First-principles data

| Formula | System | Theory | Shortest nonbonded distance from adsorbate N to surface Ti [Å] | Largest change in N-N bond length on adsorption [Å] |
|---|---|---|---|---|
| N2 adsorbed on fluorinated anatase TiO2(101), with 5.2 terminal F and 5.2 bridging F per nm² | coverage 0.86 per nm², intact | r2SCAN+rVV10 | 3.82 | 0.000 |